Calculated properties

titanite-type CaGe2O5 (C2/c), B substituting for Ge (4-fold site), 1 in 8 by r²SCAN+D3(BJ) => computed largest E_g near the Fermi energy 3.133 eV, computed energy of the lowest unoccupied state relative to the highest occupied state 0.353 eV
Ti2Pd2Sn (R-3m), (10-11) surface, 11.1 Å film by DFT-PBEsol => surface energy 1.80 J/m²
PdHg (P213), (001) surface, 7.8 Å film by HSEsol+SOC => computed band gap 0.00 eV
YLuS3 (Cmcm), (110) surface, 3.6 Å film by DFT-r2SCAN => surface energy 0.95 J/m²